Simulation summary

* AlScGa<sub>2</sub>In<sub>4</sub>N<sub>8</sub> (C2, #5): r2SCAN+D3(BJ) energy of mixing from In2GaAlN4 and In2GaScN4 in the I-4 structure 10.26 meV/atom